When hexagonal FePd [P6_3/mmc, No. 194] is calculated with DFT (PBEsol), the lattice parameter a is 2.673 angstrom, the c lattice constant is 8.560 angstrom, the density is 10.17 g/cm³, the average nearest-neighbor distance is 2.638 angstrom and the shortest interatomic distance is 2.638 angstrom.
We ran DFT (PBEsol) on Cd_Ga (next to 2 P and 2 Sb) in orthorhombic AsGa3PSb [Imm2, No. 44] (on 1 of 15 sublattice sites) and found that its lattice parameter a is 3.992 angstrom, its length of lattice vector b is 4.086 angstrom, its c lattice constant is 17.51 angstrom, its average nearest-neighbor distance at the 4-coordinate dopant site is 2.630 angstrom and its ΔV_atom/V_atom is 0.972 %.
When cubic HfPtSi [F-43m, No. 216] is calculated with DFT (PBE), the lattice parameter a is 6.105 angstrom.
When H substituting for O (site 3 of 3) in Ba3Ti2O7 [Fmm2] (1 in 14) is calculated with DFT (r2SCAN), the lattice parameter a is 5.677 angstrom, the length of lattice vector b is 21.41 angstrom, the c lattice constant is 5.679 angstrom, the average nearest-neighbor distance at the 2-coordinate dopant site is 2.175 angstrom and the ΔV_atom/V_atom is 0.091 %.